Calculated properties

## Fe<sub>6</sub>Co<sub>3</sub>PdNi<sub>2</sub> in P4/mmm
PBEsol results
remark: without LO-TO splitting
highest-frequency Γ mode without LO–TO splitting: 268 1/cm

## Ni<sub>5</sub>Si<sub>3</sub> in Cmmm
PET-OMat-S (machine-learned potential) results
remark: without LO-TO splitting
highest-frequency Γ mode without LO–TO splitting: 439 1/cm

## HfSn<sub>2</sub>S<sub>4</sub>Se<sub>2</sub> in P-3m1
MACE-MPA-0+D3(BJ) (machine-learned potential) results
remark: without LO-TO splitting
highest-frequency Γ mode without LO–TO splitting: 324 1/cm

## NbNi2Si3 in R3m
PET-OMat-S (machine-learned potential) results
remark: without LO-TO splitting
highest-frequency Γ mode without LO–TO splitting: 363 1/cm

## Zr<sub>5</sub>Cd<sub>2</sub>C<sub>3</sub> in R-3m
PET-MAD-S 1.6 (machine-learned potential) results
remark: without LO-TO splitting
highest-frequency Γ mode without LO–TO splitting: 546 1/cm

## Ti<sub>5</sub>Fe in Cmmm
PET-OMat-S (machine-learned potential) results
remark: without LO-TO splitting
highest-frequency Γ mode without LO–TO splitting: 265 1/cm

## Ru3Ge in P63/mmc
PBEsol results
remark: without LO-TO splitting
highest-frequency Γ mode without LO–TO splitting: 259 1/cm

## USn in R-3m, uniaxially strained by +2.4% along [0001]
PBEsol results
remark: without LO-TO splitting
highest-frequency Γ mode without LO–TO splitting: 137 1/cm

## Zn2HgTe3 in P1
PET-OMat-S (machine-learned potential) results
remark: without LO-TO splitting
highest-frequency Γ mode without LO–TO splitting: 197 1/cm

## Mo<sub>3</sub>Al<sub>4</sub> in I4/mmm
PET-OMAD-S (machine-learned potential) results
remark: without LO-TO splitting
highest-frequency Γ mode without LO–TO splitting: 350 1/cm

## KBiSTe in R3m
optPBE-vdW results
remark: without LO-TO splitting
highest-frequency Γ mode without LO–TO splitting: 199 1/cm

## Cd<sub>8</sub>SeS<sub>3</sub>Te<sub>4</sub> in C2
Stillinger-Weber (force field) results
remark: without LO-TO splitting
highest-frequency Γ mode without LO–TO splitting: 352 1/cm

## Na<sub>4</sub>HClBr<sub>2</sub> in P2/m
PET-OMAD-S (machine-learned potential) results
remark: without LO-TO splitting
highest-frequency Γ mode without LO–TO splitting: 489 1/cm

## RhNi<sub>7</sub> in Fm-3m
PET-OMat-S (machine-learned potential) results
remark: without LO-TO splitting
highest-frequency Γ mode without LO–TO splitting: 299 1/cm

## ZrMoSi in I4/mmm
PET-OMat-S (machine-learned potential) results
remark: without LO-TO splitting
highest-frequency Γ mode without LO–TO splitting: 356 1/cm

## MnPtCoSn in F-43m
SOGGA11 results
remark: without LO-TO splitting
highest-frequency Γ mode without LO–TO splitting: 185 1/cm